At the B3LYP-D4/C-PCM with no outer waters level, the water-solvated [Sn(C2H4NO2)2(OH)2] complex (distorted octahedral, singlet, ligand bound by 2 amine N and 2 carboxyl O; ligand, in any protonation state: glycinate) shows a shortest Sn–ligand bond distance among the carboxyl O donors of 2.142 Å, a d_max(Sn–O_carboxyl) of 2.150 Å, a tin–amine nitrogen bond length of 2.223 Å and a d(Sn–OH) of 2.017 Å.
According to r²SCAN+rVV10 on r²SCAN geometries, Sb interstitial in a-SiBCN with 8% H (mean over cells' lowest sites) (remark: not checked against measurements; the glass is a bond-switching model; the guest binds to a flaw of the glass in some cells; charge or spin leaves the guest in some cells; an electronic state is unsure) has a transition level ε(0/-) measured from the VBM of 1.63 eV.
At the r2SCAN meta-GGA level, an O atom (bonded to 1 In, 1 Ga and 1 Zn; 3.72 Å from the defect) at an O vacancy holding one H (charge +1; as H on metal; the missing O was bonded to 1 In and 2 Ga; nearest metals Ga at 1.6 Å, Ga at 2.8 Å, In at 2.8 Å, In at 2.9 Å and Zn at 3.2 Å) in amorphous InGaZnO_x (In/Ga/Zn molar ratio 1/2/1) (remark: not checked against measurements; a learned potential made the glass; without the cell's charged background, about 0.2 eV higher per unit of positive charge; with the core hole its sign may differ) shows an initial-state contribution to the O 1s binding energy shift from the average over O atoms in the defect-free film of -0.20 eV and an O 1s binding energy shift without final-state effects, relative to the same atom in the absence of the defect of -0.01 eV.
According to rev-vdW-DF2, Al(N(CH3)3) adsorbed on Al/Ru-terminated RuAl(110) (remark: this method missed its lab check) has a formation energy relative to Al(s), CH4(g), NH3(g) and H2(g) of 0.49 eV.
According to ωB97M-V//ωB97X-D3(BJ), the gas-phase ligand-exchange reaction MoO2F2 + SiCl4 → MoO2ClF + SiCl3F (remark: not checked against measurements) has a ΔH‡ (298 K, singlet path, vs. separated reactants) of 61.0 kJ mol⁻¹.
According to transition-state theory on HSE06-D3(BJ)//r²SCAN+rVV10, the reaction GeH4(g) → GeH3* + H* (dissociative adsorption; GeH3 goes to the B atom and H to the Ge atom) at the two atoms of one dimer (bare Ge and bare B) on bare Ge(001)-2×1 surface (2.56 nm² cell) (remark: r2SCAN+rVV10 missed its lab check on barriers; a barrierless path may exist; one fragment hasn't reached its own site; the saddle may be that of another motion) has a log10 of the surface reaction rate constant in s⁻¹, starting from the adsorbed state, at 300 °C of 11.4, a log10 of the surface reaction rate constant in s⁻¹, starting from the adsorbed state, at 400 °C of 11.6 and a log10 of the surface reaction rate constant in s⁻¹, starting from the adsorbed state, at 500 °C of 11.8.
At the PW6B95-D3(BJ)//ωB97X-D3(BJ) level, the prereaction complex for gas-phase formation of Co(SiH2Cl)Cl3 from CoCl2 and SiH2Cl2 by oxidative addition (OA) (quartet) (remark: not checked against measurements) shows a relative enthalpy ΔH at 298 K (isolated reactants taken as zero) of -38.9 kJ mol⁻¹.
According to TASK on r²SCAN geometries, vanadium-doped P6₃mc ZnO with 1.39% substitution on the zinc sublattice (5.9×10²⁰ dopant atoms/cm³) (periodic array of neutral dopants, at the undoped r2SCAN lattice, no spin-orbit coupling) (remark: not checked against measurements) has a V d-band center (majority spin, in the conduction band) relative to the valence band maximum of 3.57 eV, a majority-spin conduction-band V d level, bottom relative to E_VBM of 3.33 eV, an E_top − E_VBM of the majority-spin V d resonance in the conduction band of 3.83 eV, a filling of the majority-spin V d level in the conduction band of 0.0 % and a V site-projected fraction of the majority-channel V d-like CB states of 70 %.
According to RPBE//rev-vdW-DF2, adsorbed Al(iPr-amd)(CH3)2 on NiAl(100) with Al termination (iPr-amd: N,N'-diisopropylacetamidinate) (remark: the same calculation in rev-vdW-DF2 missed its lab check; some starts fell apart, so it may be short-lived) has an adsorbate binding energy (negative = attractive) of 0.32 eV and a formation energy relative to Al(s), CH4(g), NH3(g) and H2(g) of 8.92 eV.
At the rev-vdW-DF2//r²SCAN+rVV10 level, the reaction O-H* + NiCp2 → O-Ni(C5H5)* + CpH (first ligand exchange) on hydroxylated m-HfO2(-111), OH_t = 2.3 nm⁻² and OH_br = 2.3 nm⁻² (t = terminal, br = bridging) (1.31 nm² cell) (remark: not checked against measurements) shows an adsorption energy before reaction, E(adsorbed) − E(separated) of -0.71 eV, a reaction energy at the most stable site found, from separated reactants to separated products of -0.23 eV and an E_rxn with the gaseous product still adsorbed, relative to the separated reactants of -0.51 eV.
According to r2SCAN meta-GGA, an O atom (bonded to 1 Ga and 3 Zn; 2.94 Å from the defect) at an O vacancy holding two H (charge +2; as one H on metal and a hydroxyl; the missing O was bonded to 4 Zn; nearest metals Zn at 1.9 Å, Zn at 2.0 Å, Zn at 2.4 Å, Zn at 2.7 Å and Zn at 3.5 Å) in a-Ga-Zn-O (cation ratio Ga:Zn = 1:5) (remark: not checked against measurements; a learned potential made the glass; without the cell's charged background, about 0.2 eV higher per unit of positive charge; with the core hole its sign may differ) has an initial-state contribution to the O 1s binding energy shift from the average over O atoms in the defect-free film of 0.42 eV and an O 1s binding energy shift without final-state effects, relative to the same atom in the absence of the defect of 0.02 eV.
According to G0W0@r²SCAN + r²SCAN relaxation energies, the point defect Pd(i) in ordered Hf0.5Zr0.5O2 [Cmmm] (remark: a lower state may be missing; less sure for a partly filled d or f shell; an unsure finite-size correction; the host's gap may be too narrow; not converged with the cell's size; not checked against measurements) has a transition level ε(4+/3+) measured from the VBM of 1.36 eV.
At the r²SCAN+rVV10 level, initially bare hexagonal La2O3(0001), after replacing 5.8 O per nm² by 2 Cl each (1.20 nm² cell) (remark: a rebuilt layer, which a real surface needn't reach) shows a HOMO level of the slab's upper half relative to vacuum of -7.10 eV and a LUMO level of the upper half of the slab relative to vacuum of -2.62 eV.
According to HSE06+D3(BJ)//r²SCAN+rVV10, Re_6 cluster on the clean GaN(10-10) surface (unreacted with the surface) (remark: the same calculation in r2SCAN+rVV10 missed its lab check; a larger cell may hold a lower, longer shape; rests on an intact structure that is metastable against reacting with the surface; the flat form isn't level) has a relative energy of the upright or heaped isomer with respect to the flat-lying isomer of 0.93 eV.
At the HSE06 hybrid DFT level, Sc on Si's site next to interstitial C in 4H-SiC [P63mc] (on the quasi-cubic site of Si, net spin 0 μB at charge -1 and 1 μB at charge -2) shows a transition level ε(-/2-) measured from the VBM of 2.74 eV and a transition level ε(-/2-) measured down from the CBM of 0.40 eV.
According to HSE06 on r²SCAN geometries, a Zn atom (bonded to 4 O at 1.87 to 2.11 Å) in amorphous In-Ga-Zn oxide (In:Ga:Zn = 1:1:4) (defect-free, quenched sample 5) (remark: such values missed their lab check; a learned potential made the glass) has a ⁶⁷Zn NQCC (C_Q) of -31.0 MHz.